DFT results

When Mg on Hf's site in monoclinic HfO2 in P21/c (net spin 0 μB at charge 0 and 1 μB at charge -1) is calculated with DD-r2SCAN (remark: one charge is never the lowest (negative U); such values missed their lab check), the Franck–Condon shift d<sub>FC</sub> in charge state -1, from the geometry of charge state 0 is 4.43 eV. We ran DFT-HSE06 on an interstitial titanium atom in β-Si<sub>3</sub>N<sub>4</sub> (net spin 1 μB at charge -1 and 0 μB at charge -2) (remark: one charge is never the lowest (negative U); a lower electronic state was found; such values missed their lab check) and found that its Franck–Condon shift d<sub>FC</sub> in charge state -1, from the geometry of charge state -2 is 1.19 eV, its mean number of phonons emitted (Huang–Rhys factor) on relaxing in charge state -1 from the charge -2 geometry is 24, its effective vibrational energy ħΩ of the charge -1 state along the -1/-2 configuration coordinate is 43 meV, its Franck–Condon shift d<sub>FC</sub> in charge state -2, from the geometry of charge state -1 is 1.03 eV, its mean number of phonons emitted (Huang–Rhys factor) on relaxing in charge state -2 from the charge -1 geometry is 20 and its effective vibrational energy ħΩ of the charge -2 state along the -1/-2 configuration coordinate is 45 meV. We ran HISS on antimony replacing aluminum in alpha-Al<sub>2</sub>O<sub>3</sub> in R-3c (net spin 1 μB at charge -3 and 0 μB at charge -4, in a metastable form at charge -3) (remark: one charge is never the lowest (negative U); an unsure charge correction; such values missed their lab check) and found that its Franck–Condon shift d<sub>FC</sub> in charge state -3, from the geometry of charge state -4 is 1.50 eV, its mean number of phonons emitted (Huang–Rhys factor) on relaxing in charge state -3 from the charge -4 geometry is 43, its effective vibrational energy ħΩ of the charge -3 state along the -3/-4 configuration coordinate is 28 meV, its Franck–Condon shift d<sub>FC</sub> in charge state -4, from the geometry of charge state -3 is 1.57 eV, its mean number of phonons emitted (Huang–Rhys factor) on relaxing in charge state -4 from the charge -3 geometry is 44 and its effective vibrational energy ħΩ of the charge -4 state along the -3/-4 configuration coordinate is 29 meV. When osmium replacing gallium in InGaZnO<sub>4</sub> in P2/m (with its cations ordered, net spin 2 μB at charge +3 and 1 μB at charge +2) is calculated with HISS (remark: such values missed their lab check), the Franck–Condon shift d<sub>FC</sub> in charge state +3, from the geometry of charge state +2 is 1.03 eV, the mean number of phonons emitted (Huang–Rhys factor) on relaxing in charge state +3 from the charge +2 geometry is 26, the effective vibrational energy ħΩ of the charge +3 state along the +3/+2 configuration coordinate is 34 meV, the Franck–Condon shift d<sub>FC</sub> in charge state +2, from the geometry of charge state +3 is 1.03 eV, the mean number of phonons emitted (Huang–Rhys factor) on relaxing in charge state +2 from the charge +3 geometry is 26 and the effective vibrational energy ħΩ of the charge +2 state along the +3/+2 configuration coordinate is 35 meV.